First-principles data

Formula  Symmetry  Method  Atomic volume [Å³/atom]
CaRh$_{4}$Ge$_{6}$  No. 121  r²SCAN  17.5